ZrNb₂WP₄ (Pmm2, #25); r2SCAN; dimensionless electron–phonon coupling λel-ph 0.240; electron mean free path (EMFP) at 300 K 6.731 nm
IrGa₂ (Immm, #71), at the lattice parameters of IrAl₂; r2SCAN; dimensionless electron–phonon coupling λel-ph 0.821; electron mean free path (EMFP) at 300 K 6.224 nm
SrCaAuAg (Amm2, #38); r2SCAN; dimensionless electron–phonon coupling λel-ph 0.292; electron mean free path (EMFP) at 300 K 10.90 nm
Nb₄CN₃ (Pm, #6); r2SCAN; dimensionless electron–phonon coupling λel-ph 1.014; electron mean free path (EMFP) at 300 K 2.142 nm
NbWPd₂ (Pmmm, #47); r2SCAN; dimensionless electron–phonon coupling λel-ph 0.388; electron mean free path (EMFP) at 300 K 7.821 nm
SrRhZn (Imma); r2SCAN; dimensionless electron–phonon coupling λel-ph 0.369; electron mean free path (EMFP) at 300 K 5.718 nm
Mo₂N (Pmmn, #59); PBEsol; dimensionless electron–phonon coupling λel-ph 0.400; electron mean free path (EMFP) at 300 K 6.032 nm
AuGaSn (F4̄3m, #216); r2SCAN; dimensionless electron–phonon coupling λel-ph 0.668; electron mean free path (EMFP) at 300 K 7.910 nm